Computed values

AlInLaGe2 (space group P3m1, trigonal) | r²SCAN | basal-plane ρ_e-ph at 300 K: 28.37 uOhm cm | phonon resistivity ρ_ph parallel to c at T = 300 K: 267.3 uOhm cm | electron-phonon interaction constant lambda: 0.479 | conduction-electron mean free path at 300 K: 5.372 nm
NiTaSi (space group F-43m, cubic), at a pressure of 5 GPa | PBEsol (remark: without LO-TO splitting) | highest-frequency Γ mode without LO–TO splitting: 324 1/cm